Task: estimate the r2SCAN result for Au₁₇Ba₂ (space group R3̄m, #166).
Answer: field gradient Vzz (Ba) 4.24 ×10²¹ V/m², field gradient's asymmetry (Ba) 0.00, quadrupole coupling size (Ba) 24.2 MHz and highest NQR line (Ba) 12.1 MHz

Task: estimate the r2SCAN result for Zn₄Au₄Mg₃ (space group Immm, #71).
Answer: field gradient Vzz (Zn) -5.37 ×10²¹ V/m², field gradient's asymmetry (Zn) 0.40, quadrupole coupling size (Zn) 15.8 MHz and highest NQR line (Zn) 4.61 MHz